Calculated properties

Task: estimate the HSE06 hybrid DFT result for orthorhombic BaSr3O3 (Imm2).
Answer: longest distance from Sr to its first shell of neighbours 2.469 Å

Task: estimate the optB88-vdW result for monoclinic LiCdCl3 (C2/m).
Answer: formation energy -1.6 eV/atom

Q: What does HSE06 hybrid DFT give for WCo2 (C2/m) (at 3 GPa)?
A: The density of states within about 0.2 eV of the Fermi level is 0.583 states/eV per atom.

Task: estimate the PBEsol+SOC result for orthorhombic Pd3Co2 (Cmmm) (spins parallel).
Answer: computed band gap 0.0 eV

Task: estimate the r2SCAN meta-GGA result for monoclinic Sr3MoO6 (P2_1/c) (at 2 GPa).
Answer: volume 15 Å³/atom

Q: What does GGA-PBEsol give for rhombohedral HgZnSTe (R3m)?
A: The bulk modulus is 55 GPa.

Task: estimate the PBEsol+DMFT result for triclinic Cr3Se4 (P-1) (-1.5% biaxial strain in the (001) plane).
Answer: computed band gap 0.0 eV

Task: estimate the GGA-PBEsol result for orthorhombic SrAuSn2 (Cmcm).
Answer: volume 27 Å³/atom

Q: What does GGA-PBEsol give for Cd2HgZn2Te5 (R3m) (R3m order with 30% unlike pairs)?
A: The volume is 32 Å³/atom.

Q: What does HSE12s give for TaCoNi2 (P4/mmm)?
A: The elastic constant C33 is 411.3 GPa, the elastic constant C44 is 140.9 GPa, the Poisson's ratio (Hill average) is 0.294, the longitudinal speed of sound in a polycrystal is 5.766 km/s, the transverse speed of sound in a polycrystal is 3.117 km/s and the elastic Debye temperature is 457.3 K.

Task: estimate the r2SCAN meta-GGA result for orthorhombic TaHf2P3 (Immm) (at 3 GPa).
Answer: lattice constant a 3.621 Å, lattice constant b 5.129 Å, lattice constant c 10.88 Å, density 10.36 g/cm³, mean distance to the nearest neighbour 2.548 Å and mean distance from the Hf site to its 6 nearest neighbours 2.571 Å

Q: What does GGA-PBEsol give for LiSn2Cl5 (P1) (+3% biaxial strain in the (001) plane)?
A: The lattice constant a is 5.707 Å, the lattice constant b is 6.699 Å, the lattice constant c is 6.750 Å, the density is 3.137 g/cm³, the mean distance to the nearest neighbour is 2.550 Å and the shortest distance from Cl to its first shell of neighbours is 2.415 Å.

Q: What does SOGGA give for hexagonal CoNiPd2 (P-6m2)?
A: The computed band gap is 0.0 eV.

Task: estimate the DFT-LDA result for tetragonal CuNi5Zn2 (I4/mmm) (on the lattice of CuNi5Al2).
Answer: magnetic moment 0.0 μB/atom

Task: estimate the HSE06 hybrid DFT result for rhombohedral WN2 (tungsten dinitride) (R-3m).
Answer: volume 10 Å³/atom

Q: What does DFT-LDA give for CaLiBi (P4/nmm)?
A: The hole mass (harmonic mean over directions) is 0.157 m_e.

Task: estimate the GGA-PBEsol result for cubic SiC2N4 (Pn-3m) (+3.6% biaxial strain in the (111) plane).
Answer: computed band gap 4.1 eV

Task: estimate the DFT-LDA result for rhombohedral Bi4Se3Te3 (R3m).
Answer: formation energy -0.3 eV/atom

Task: estimate the GGA-PBEsol result for orthorhombic WPt2Co (Cmcm).
Answer: magnetic moment 0.1 μB/atom

Task: estimate the GGA-PBEsol result for cubic CdVF6 (Fm-3m) (spins ferromagnetic).
Answer: magnetic moment 0.1 μB/atom

Q: What does r2SCAN+D3(BJ) give for C18H12CuS12 (P-1)?
A: The density of states within about 0.4 eV of the Fermi level is 0.135 states/eV per atom.

Q: What does DSH give for NaGaAsH (P63mc)?
A: The computed smallest direct gap is 2.570 eV and the median energy of the optical transitions is 5.382 eV.

Q: What does GGA-PBEsol give for orthorhombic Sc4Bi3Se (Cmmm) (at 1.5 GPa)?
A: The volume is 24 Å³/atom.

Q: What does HSE06 hybrid DFT give for trigonal NbWMn4 (P-3m1)?
A: The volume is 12 Å³/atom.

Q: What does LAK give for orthorhombic MgSc3O (Cmmm)?
A: The density of states within about 0.2 eV of the Fermi level is 0.547 states/eV per atom.

Task: estimate the GGA-PBEsol result for orthorhombic Ni2Au2Sn3 (Amm2).
Answer: elastic Debye temperature 188.2 K

Task: estimate the HSE06 hybrid DFT result for W3VS8 (P-6m2) (on the lattice of W3VSe8).
Answer: density of states within about 0.4 eV of the Fermi level 0.044 states/eV per atom, spin polarisation near the Fermi level 33.45 % and largest spin moment on one atom 1.264 μB

Task: estimate the HSE06+D3(BJ) result for triclinic C4Br4S3 (P-1) (on the lattice of C4Cl4S3).
Answer: electron effective mass 1.38 m_e

Task: estimate the GGA-PBEsol result for monoclinic HgZn4S2Te3 (Cm) (-2.25% biaxial strain in the (001) plane).
Answer: electron effective mass 0.08 m_e

Task: estimate the r2SCAN meta-GGA result for orthorhombic YNiCu (Pmma).
Answer: lattice constant a 4.023 Å, lattice constant b 3.702 Å, lattice constant c 7.121 Å, density 6.612 g/cm³, mean distance to the nearest neighbour 2.524 Å and shortest distance from Y to its first shell of neighbours 2.904 Å

Task: estimate the LDA+U result for triclinic NaMnO2 (sodium manganese dioxide) (P-1).
Answer: magnetic moment 0.0 μB/atom

Q: What does GGA-PBEsol give for an atomically thin sheet of ZrS2 (zirconium disulfide) (on the lattice of SnS2) (remark: without LO-TO splitting)?
A: The highest zone-center phonon is 340 cm-1.